Calculated properties

A slab cut parallel to the (110) plane of Si2N2O (about 9 Å thick, with phosphorus in place of the outermost nitrogen) was studied in LAK, where its calculated band gap equals 2.44 eV.

A (100)-oriented surface of SnCu2Au (Ama2) (8.7 Å thin film) was studied in PET-OMAD-S (machine-learned potential), where its surface energy equals 0.98 J/m2.